We ran DFT-r2SCAN on the (11-20) surface of Ti3MoC3N (R3m) (7.6 Å film) and found that its average nearest-neighbour interatomic distance is 2.046 Å, its vertical distance between the film's topmost and bottommost nuclei is 6.203 Å and its minimum atomic pair distance r$_{min}$ is 1.973 Å.